Crystal; Case; Method; Remark; Result
bare monoclinic HfO2(-111); "O atom (bonded to H and C, and to Hf of the surface; donating an H bond to O) of intact adsorbed CF3COOH, coverage 0.76 per nm²"; r²SCAN on r²SCAN+rVV10 geometries; "at best metastable, as a reacted form is lower; a bond of the surface opens"; "Bader charge of O (ground state) -1.22 e; Bader charge of O (with the core hole, counting its charge) -0.95 e; adsorbate's gain of Bader electrons with the core hole (which overstates the charge transfer) 0.30"
non-crystalline Al₂O₃ carrying 7.2 fluorine atoms per nm² of surface; O atom (bonded to Ru, and to Al of the surface) of intact adsorbed RuO4, adsorbed at an areal density of 0.90/nm²; r²SCAN on r²SCAN+rVV10 geometries; "one small patch, and a learned potential made the glass; the surface is metastable, as it has a lower form; less sure, as electrons probably drifted into a level that the hole pulls down"; "Bader charge of O (with the core hole, counting its charge) -0.57 e; adsorbate's gain of Bader electrons with the core hole (which overstates the charge transfer) 0.49"